monoclinic Zr₃TiS₄Se₄ [Cm, #8]
functional: r2SCAN+D3(BJ)
remark: doubtful: the cell and its end members may not have kept one structure
mixing enthalpy with respect to P63mc ZrSSe and P63mc TiSSe: 17.20 meV per atom